Simulation summary

GaAl2Te3 in C2/m by r²SCAN and r²SCAN+rVV10 => highest polar longitudinal frequency 373 cm-1
ordered MgTe0.75Se0.25 in R3m by r²SCAN and r²SCAN+rVV10 => highest polar longitudinal frequency 320 cm-1